Simulation summary

[Ce(H2PO4)(OH)(H2O)6]²⁺(aq), dodecahedral, singlet, ligand bound by 1 phosphoryl O, protonated at phosphoryl O ×2; ligand, in any protonation state: phosphate | B3LYP-D4/C-PCM with no outer waters | bond length from Ce to the ligand's phosphoryl O 2.250 Å | cerium–hydroxide bond length 2.057 Å | r_min(Ce–O_water) 2.497 Å | greatest cerium–oxygen bond length to an aqua ligand 2.631 Å
ordered Hf0.5Zr0.5O2 (Cmmm, orthorhombic), Hf-site C | hybrid DFT (HSE06) (remark: a further charge may be stable) | minimum stable charge q_min -2 e
α-cristobalite SiO2(101) with 4.9 single silanols per nm², etch step (*NH)2(*O)SiF + H(g) → (*NH)(*O)SiHF + *NH• (H• breaking the Si-N back bond, from the Si side; NH in place of two of the site's O neighbours), 1.63 nm² cell | ωB97M-V//r²SCAN+rVV10 with a CCSD(T) cluster correction (remark: not checked against measurements; the product is barely a minimum) | product energy with respect to the separated reactants 1.31 eV
OH-terminated amorphous HfO2 (6.7 OH nm⁻²), reaction HfCl4 → HfCl3* + Cl* at a full inhibitor layer of 3-hexyne (bound by hexyne + H* → C6H11*; 2.5 per nm²), slab cell with a surface area of 1.19 nm² | rev-vdW-DF2//r²SCAN+rVV10 (remark: not checked against measurements; includes a rearrangement of the surface; one patch of a glass that a learned potential made) | E(adsorbed products) − E(separated reactants) -0.87 eV
amorphous InGaZnO4 (cooled at 3 K/ps), In atom (bonded to 5 O; to 6 O without the defect; 2.39 Å from the defect) at an O vacancy (charge 0; the missing O was bonded to 3 In; nearest metals In at 1.7 Å, In at 2.1 Å, In at 2.4 Å, Ga at 2.9 Å and Ga at 3.5 Å) | DFT (r2SCAN) (remark: not checked against measurements; a learned potential made the glass; with the core hole its sign may differ) | In 1s binding energy shift in the initial-state approximation, relative to the In mean in the pristine film 0.90 eV | In 1s binding energy shift in the initial-state approximation, relative to the same atom without the defect 0.77 eV
amorphous In-Zn-O with In:Zn = 5:1, O atom (bonded to 4 In; 3.25 Å from the defect) at an O vacancy (charge 0; the missing O was bonded to 4 In; nearest metals In at 1.8 Å, In at 2.0 Å, In at 2.8 Å, In at 2.8 Å and In at 3.7 Å) | DFT (r2SCAN) (remark: not checked against measurements; a learned potential made the glass; the structure isn't a minimum in HSE06; it may ionize in a larger cell; includes a lasting rearrangement of the glass; with the core hole its sign may differ) | O 1s binding energy shift in the initial-state approximation, relative to the O mean in the pristine film 0.08 eV | O 1s binding energy shift in the initial-state approximation, relative to the same atom without the defect -0.31 eV
alpha-Al2O3 (R-3c, rhombohedral), Al-site Ru, spin magnetic moments of 2 and 1 μB in charge states -3 and -4, respectively, metastable in charge state -3 | hybrid DFT (HSE06) (remark: one charge is never the lowest (negative U); an unsure charge correction; one vibration describes it poorly; such barriers missed their lab check, and real ones can be far lower) | classical electron capture barrier at charge -3 from the configuration coordinate diagram 1.64 eV
hydrogenated amorphous silicon carbide (a-SiC:H, 42 at.% H, Si40C44H60 cell), reaction Si-H + HF → Si-F + H2 of one molecule with one Si-H bond, at the bond with the most stable TS found | r²SCAN+rVV10 (remark: barely checked against measurements; the glass is a bond-switching model; probably about 0.2 eV too low, to judge by coupled cluster on molecules) | activation barrier ΔE‡ referenced to the molecule's most stable precursor state at the bond 1.18 eV
amorphous InGaZnO_x (In/Ga/Zn molar ratio 1/3/6), Zn atom (bonded to 4 O; 3.60 Å from the defect) at an O vacancy holding one H (charge -1; as H on metal; the missing O was bonded to 1 In, 2 Ga and 1 Zn; nearest metals Ga at 1.7 Å, Ga at 1.7 Å, Zn at 1.9 Å, In at 2.6 Å and Ga at 3.2 Å) | DFT (r2SCAN) (remark: such values missed their lab check; a learned potential made the glass; metals trap two of the electrons, and in HSE06 such forms are almost never as stable as charge +1) | ⁶⁷Zn quadrupolar coupling constant C_Q 48.3 MHz | quadrupole asymmetry parameter η 0.15
the reaction MoO2I2* → MoOI2* + O* on Si-terminated tetragonal MoSi2(112) | RPBE//rev-vdW-DF2 (remark: the surface itself rearranges) | barrier height from the adsorbed reactant to the transition state 0.21 eV | E_TS − E(gas-phase reactant) -1.23 eV
H2(ads) → 2 H(ads) on Mo(110) with 8.0 preadsorbed H atoms per nm², lateral cell area: 1.12 nm² | r²SCAN+rVV10//rev-vdW-DF2 (remark: the same calculation in rev-vdW-DF2 missed its lab check on clean surfaces' barriers; it may split as it lands) | barrier height from the adsorbed reactant to the transition state 0.04 eV
Sr and Ti co-doped wurtzite AlN (25% and 25% of cation sites, respectively), zero stress, one Al24Sr12Ti12N48 special quasirandom structure (SQS) | r²SCAN+rVV10 (remark: this method missed its lab check) | k_t² 8.1 %
polar orthorhombic (Pca21) ZrO2 with Zn on 6.25% of the cation sites and compensating vacancies on 3.12% of the O sites, zero stress, single Zr30Zn2O62 SQS, homogeneous polarization switching via Pbcm, O ions crossing the cation planes | r²SCAN+rVV10 (remark: not checked against measurements; includes an atom's hop to another site) | polarisation switching barrier 131.7 meV per formula unit | energy difference between the reversed and initial states at fixed dopant positions 24.3 meV per formula unit | c-axis spontaneous polarization, half the polarization change on switching 72.0 μC/cm2
M-phase (P21/c) HfO2 (-111) film with 6 layers of metal ions and vacuum on both sides, bare, doped with 1 Ce for Hf per 44 Å² cell, dopants in the middle layers | r²SCAN on r²SCAN+rVV10 geometries (remark: not checked against measurements) | solution energy (taking up fluorite CeO2 and giving off monoclinic HfO2) 1.010 eV per Ce | absolute change on doping in the vacuum-level difference between the two faces 0.04 eV
pristine (100) surface of TiN, bis(ethylcyclopentadienyl)ruthenium adsorbed on a full inhibitor layer of hexamethyldisilazane (bound by SiMe3(NHSiMe3) → Si2C6H18N* + ½ H2; 1.7 per nm²), less one molecule per cell,, slab cell with a surface area of 1.78 nm² | r²SCAN+rVV10 (remark: not checked against measurements) | adsorption energy for molecular (undissociated) adsorption, negative if favourable -1.33 eV
clean NiSi(010) (Pnma setting, b the shortest axis), C atom (bonded to O and W, and to Ni of the surface; one of 2 alike) of intact adsorbed W(CO)6, adsorbed at an areal density of 0.89/nm² | RPBE ΔSCF on r²SCAN+rVV10 geometries (remark: its lab check passed, but had no case like this; the thin slab distorts; the surface is metastable, as it has a lower form; a bond of the surface opens) | C 1s XPS peak position on a Fermi-referenced binding-energy scale calibrated with one measured line 285.66 eV